DFT results

Crystal	Symmetry	Case	Theory	Remark	Result
alpha-quartz SiO2	-	Si-site Cr, total magnetization (μB): 3 for q = -1, 4 for q = -2, metastable minimum for q = -2	DFT-HSE06	such energies were too low in their lab check	vertical defect-to-conduction-band transition energy, initial charge -2 2.05 eV; E_em for hole capture at q = -2 (vertical, if radiative) 5.77 eV
pristine am-InGaZnO4 surface	-	surface Ga atom (bonded to 3 O, and to C of the adsorbate; 1.2 Å below the adsorbate-free surface's top heavy atom) beside reacted CF2 (split into CF (on Ga and O) and F (on Ga and Zn)), coverage = 0.86/nm2	r2SCAN+rVV10	one small patch, and a learned potential made the glass; other products may be lower	length of the shortest gallium–oxygen bond 1.81 angstrom; d_max(Ga–O) 1.87 angstrom; Ga–C bond length to the adsorbate 2.04 angstrom
monoclinic HfO2	No. 14	interstitial Ni, charge +1, spin 1/2, about Ci symmetry, nucleus: O with 1 Ni at 1.98 Å and 3 Hf at 2.09 to 2.17 Å, 1.98 Å from the atom with the most spin, mean of 2 alike	DFT-HSE06	-	p-projected spin magnetization within the atom's PAW sphere 0.026 electrons